{"formula": "Pb2UO5", "sg": "C2/c", "xc": "r2SCAN+rVV10", "net magnetization [μB/atom]": 0.00}
{"formula": "monoclinic AlGaTe₃", "sg": "Cc", "case": "(010) facet", "xc": "r2SCAN+rVV10", "ionization potential (IP) [eV]": 5.16}
{"formula": "Ta4Nb7AsO28F4", "sg": "Cmm2", "xc": "DFT-HSE06", "net magnetization [μB/atom]": 0.00}
{"formula": "Ba2PdO4", "sg": "I4/mmm", "xc": "DFT-r2SCAN", "average volume per atom [Å3/atom]": 15.6}
{"formula": "Rb3ScV2O8", "sg": "P-3m1", "xc": "DFT-r2SCAN", "bulk modulus B [GPa]": 57}
{"formula": "orthorhombic AuNb₂Ta", "sg": "Cmmm", "case": "(112) facet", "xc": "DFT-r2SCAN", "γ_surf [J m-2]": 2.14}
{"formula": "trigonal Ti₄Li₂O₉", "sg": "P-3c1", "xc": "DFT-HSE06", "calculated min. direct gap [eV]": 4.77, "mass per unit volume [g/cm^3]": 3.87, "formation energy ΔEcp relative to the most competing phases [meV atom⁻¹]": 14}
{"formula": "cubic GaCo₄Mn₃", "sg": "Im-3m", "xc": "DFT-r2SCAN", "max. atomic moment [μB]": 3.01, "spontaneous magnetization [T]": 1.54, "absolute spin polarisation at the Fermi level [%]": 74, "FM stabilisation energy against the most favourable competing order [meV per magnetic atom]": 46}
{"formula": "hexagonal Sn₄Zr₃Er₂", "sg": "P6₃/mcm", "case": "(30-34) facet", "xc": "DFT-r2SCAN", "γ_surf [J m-2]": 1.14}
{"formula": "LaAsS", "sg": "Pnma", "xc": "r2SCAN+rVV10", "G [GPa]": 46, "elastic modulus [GPa]": 115}
{"formula": "monoclinic gold(III) phosphate (AuPO₄)", "sg": "C2/c", "xc": "DFT-HSE06", "calculated min. direct gap [eV]": 3.61, "calculated electronic band gap Eg with SOC included [eV]": 3.69, "mass per unit volume [g/cm^3]": 5.50, "formation energy ΔEcp relative to the most competing phases [meV atom⁻¹]": -104}
{"formula": "tetragonal NbHfC", "sg": "P4/nmm", "case": "spin polarization neglected", "xc": "DFT-r2SCAN", "mass per unit volume [g/cm^3]": 10.72, "cohesive energy (E_coh) [eV per atom]": 7.48, "total DOS at the Fermi energy [per eV per atom]": 0.568}
{"formula": "LaRu3B2", "sg": "P6/mmm", "xc": "DFT (LDA)", "bulk modulus B [GPa]": 242}
{"formula": "CaRu2B2C", "sg": "I4/mmm", "xc": "DFT-r2SCAN", "net magnetization [μB/atom]": 0.37}
{"formula": "Nb3O", "sg": "R-3c", "xc": "DFT-r2SCAN", "calculated band-gap energy [eV]": 0.00}
{"formula": "monoclinic PbSi₂₉N₄₀", "sg": "Pm", "xc": "DFT-r2SCAN", "net magnetization [μB/atom]": 0.00}
{"formula": "orthorhombic Ni₂Th", "sg": "Cmmm", "case": "spin polarization neglected", "xc": "DFT-r2SCAN", "E_form [eV per atom]": -0.37}
{"formula": "monoclinic Zr₅YN₆", "sg": "C2/m", "xc": "r2SCAN+rVV10", "net magnetization [μB/atom]": 0.00}
{"formula": "perovskite KMgF3", "sg": "Pm-3m", "case": "ion: F, by: vacancy, directions: 1", "xc": "a search for hops corrected in HSE06 (with a learned potential, which alone relaxed some or all structures)", "HSE06 migration energy for vacancy-mediated F diffusion along the most favorable pathway [eV]": 0.504}
{"formula": "monoclinic OsTh₂Si₂", "sg": "C2/m", "xc": "r2SCAN+rVV10", "G [GPa]": 56, "elastic modulus [GPa]": 144}
{"formula": "orthorhombic CuSbS", "sg": "Pnma", "xc": "DFT-r2SCAN", "G [GPa]": 27, "elastic modulus [GPa]": 70}
{"formula": "ZrSiO4", "sg": "I41/amd", "xc": "evGW0 from r2SCAN", "evGW0 direct band gap [eV]": 7.99}
{"formula": "tetragonal InAg₂F₆", "sg": "P4₂/mnm", "xc": "DFT-HSE06", "E_form [eV per atom]": -1.77}
{"formula": "orthorhombic Y₅P₄Se", "sg": "Immm", "xc": "DFT-r2SCAN", "mass per unit volume [g/cm^3]": 4.66, "formation energy ΔEcp relative to the most competing phases [meV atom⁻¹]": 4, "cohesive energy (E_coh) [eV per atom]": 5.65, "total DOS at the Fermi energy [per eV per atom]": 0.18}
{"formula": "chalcopyrite magnesium silicon arsenide", "case": "(102) facet", "xc": "DFT-r2SCAN", "remark": "on (102), nearest to As and Si", "energy barrier for dissociating gaseous H₂ on the surface (r²SCAN) [eV]": 0.45, "activation barrier Ea for H₂(ads) dissociation calculated with the r2SCAN functional [eV]": 0.56, "r2SCAN transition-state energy for H₂ dissociation [eV]": 0.45}
{"formula": "Ba3ZnNb2O9", "sg": "Cmmm", "xc": "DFT-r2SCAN", "E_form [eV per atom]": -2.99}
{"formula": "YZr2N3", "sg": "P-3m1", "xc": "DFT (LDA)", "average volume per atom [Å3/atom]": 12.2}
{"formula": "Ca3Ir4Ge4", "sg": "I-43m", "case": "(211) surface", "xc": "DFT-PBEsol", "γ_surf [J m-2]": 1.39}
{"formula": "MgPd12Cd3", "sg": "Im-3m", "case": "(111) surface", "xc": "RPBE", "hydrogen adsorption energy calculated with the RPBE functional [eV]": -0.39, "oxygen adsorption energy calculated with the RPBE functional [eV]": 1.03, "hydrogen adsorption energy minus oxygen adsorption energy calculated with the RPBE functional [eV]": -1.42}
{"formula": "Ba2PtSb2", "sg": "C2/m", "xc": "r2SCAN+rVV10", "specific surface energy of the easiest face in its most favourable termination [J m-2]": 0.52}
{"formula": "monoclinic Ag₈WGe₇Si₈P₂₄", "sg": "Cm", "xc": "DFT-r2SCAN", "E_form [eV per atom]": -0.06}
{"formula": "orthorhombic AlCo₅Sc₁₂", "sg": "Immm", "xc": "DFT-r2SCAN", "net magnetization [μB/atom]": 0.00}